Compound  Case  Theory  Remark  Result
the reaction BH2Cl* → BHCl* + H* on Mo(110)  -  optB88-vdW//rev-vdW-DF2  not checked against measurements  surface reaction energy ΔE, each adsorbate in its own cell 0.02 eV
a-SiO₂ in the dried state (surface concentration of free OH: 1.4/nm²) with Si sites that are strained and exposed  reaction MoOCl4 → MoOCl3* + Cl*, in-plane cell area 1.45 nm²  optB88-vdW//r²SCAN+rVV10  not checked against measurements; one patch of a glass that a learned potential made; the slab has a lower form  reaction energy with the products still adsorbed, referenced to the separated reactants -2.91 eV
dissociation of adsorbed CH₂CNHC into adsorbed CH₂CNC and H on Ru(0001)  -  rev-vdW-DF2  not checked against measurements  surface reaction energy ΔE, each adsorbate in its own cell 0.04 eV
the reaction Rh(Cp)* + O* → Rh* + cyclo[CH(O)CHCHCHCH]* on Rh(211)  -  r²SCAN+rVV10//rev-vdW-DF2  this method puts whole depositions too far uphill; the slab's lower magnetic state isn't used  surface reaction energy ΔE, each adsorbate in its own cell 1.07 eV